| Formula | Space group | Functional | Result |
|---|---|---|---|
| tetragonal Ni2PdPt2Fe5 | P4/mmm | SCAN+rVV10 | DOS within ~0.2 eV of E_F 0.614 states/eV per atom; DOS spin polarization near E_F -53.84 %; largest local spin magnetic moment μ_spin 3.142 μ_B |
| tetragonal Al2AgS4 | P-42m | r²SCAN+D4 | DOS within ~0.2 eV of E_F 0.593 states/eV per atom |